Simulation summary

Calculations on a thin film exposing the (010) face of Hf2CuGe (approximately 8 Å thick, indexed in the ordered unit cell, with Zn on the outermost Cu sites) with hybrid DFT (HSE06) yield a DOS within ~0.2 eV of E_F of 0.620 states/eV per atom. With DFT (r2SCAN), we obtain for a (100)-oriented La5Ga2 surface (space group C2/c) (8.0 Å thin film) a DOS within ~0.2 eV of E_F of 1.123 states/eV per atom. With HSEsol, we obtain for CaHf4Zn5 (space group P4/mmm) a DOS within ~0.2 eV of E_F of 0.250 states/eV per atom. Calculations on a thin film exposing the (001) face of Ta5Mo2 (roughly 14 Å in thickness, a {310} face of the cubic parent, outermost tantalum substituted with vanadium) with DFT (r2SCAN) yield a DOS within ~0.2 eV of E_F of 0.859 states/eV per atom.